DFT results

[HISS] SnAgAu₆ (P6̄m2, no. 187), neutral Ag_Au center (site 2 of 2), 24 atoms per supercell (remark: doubtful): electronic DOS in a window of about ±0.4 eV centered on the Fermi energy = 0.216 states/eV per atom
[HSE06] GaAlS2Se (Cm), (010) surface, 5.6 Å film (remark: doubtful: the cells may differ in a second way, such as a distortion that only some of them made, so their differences needn't come from the stated change): computed energy band gap = 3.30 eV